With r²SCAN+SOC, we obtain for Pd substituting for Au (14-fold site) in Mg4Au3Cu (R-3m) (1 in 12) (remark: doubtful: it includes the strain energy of another functional's geometry) a substitution energy E_sub of -0.22 eV. With PBEsol, we obtain for a copper substitutional on zinc in orthorhombic Mg₂ZnS₂Se (Cmc2₁, orthorhombic) (substituted fraction x = 1/8) a substitution energy E_sub of 1.98 eV. With PBEsol, we obtain for Sb substituting for Te in Cu2Al2S3Te (C2) (1 in 4) (remark: doubtful) a substitution energy E_sub of 1.42 eV. With r²SCAN+D3(BJ), we obtain for a sulfur substitutional on tellurium (3-fold site) in delta-Sb₂Te (substituted fraction x = 1/12) a substitution energy E_sub of -0.12 eV. Calculations on a palladium substitutional on aluminum (site 2 of 2) in D022 titanium trialuminide (I4/mmm, tetragonal) (substituted fraction x = 1/27) with r²SCAN+SOC yield a substitution energy E_sub of -0.11 eV. Calculations on a lead substitutional on magnesium (site 1 of 5) in hexagonal Mg₁₅Y (P-6m2, hexagonal) (substituted fraction x = 1/45) with PET-OMat-S (machine-learned potential) yield a substitution energy E_sub of -0.31 eV. Calculations on a tin substitutional on antimony (5-fold site) in tetragonal CuTi₂Sb₃ (P-4m2, tetragonal) (substituted fraction x = 1/12) with vdW-DF2 (remark: doubtful: it includes the strain energy of another functional's geometry) yield a substitution energy E_sub of 0.50 eV. Calculations on Na substituting for Rb in RbCdCO3F (P-6c2) (1 in 6) with PBEsol yield a substitution energy E_sub of 0.63 eV. Calculations on a germanium substitutional on aluminum in ReO3-type aluminum fluoride (substituted fraction x = 1/16) with vdW-DF-cx (remark: doubtful: it includes the strain energy of another functional's geometry) yield a substitution energy E_sub of 7.30 eV. Calculations on a gold substitutional on cadmium in tetragonal Y₂CdGe₂ (P4/mbm, tetragonal) (substituted fraction x = 1/6) with r²SCAN (remark: doubtful: this method may have relaxed the cell to another structure than the given one) yield a substitution energy E_sub of -0.22 eV. Calculations on a gold substitutional on silver (next to 4 Ag and 8 Pd) in monoclinic Pd₄Ag₃Cu (C2/m, monoclinic) (substituted fraction x = 1/12) with SevenNet-0 (machine-learned potential) yield a substitution energy E_sub of -0.06 eV. With PBEsol, we obtain for an indium substitutional on zinc in cubic UNi₄Zn (F-43m, cubic) (substituted fraction x = 1/4) a substitution energy E_sub of 0.28 eV. With SOGGA, we obtain for Cu substituting for Si in Co2Si (Pnma) (1 in 8) (remark: doubtful: it includes the strain energy of another functional's geometry) a substitution energy E_sub of 3.07 eV. With PET-MAD-S 1.6 (machine-learned potential), we obtain for a gallium substitutional on gold (next to 6 Au, 6 La and 2 Sr) in monoclinic SrLa₅Au₆ (C2/m, monoclinic) (substituted fraction x = 1/18) a substitution energy E_sub of 0.48 eV. Calculations on As substituting for Se (next to 6 Pb) in Pb3SnS2Se2 (Pmm2) (1 in 8) with LDA yield a substitution energy E_sub of 1.29 eV. Calculations on a bismuth substitutional on tellurium in monoclinic tin ditelluride (C2/m, monoclinic) (substituted fraction x = 1/16) with LDA (remark: doubtful) yield a substitution energy E_sub of 0.28 eV.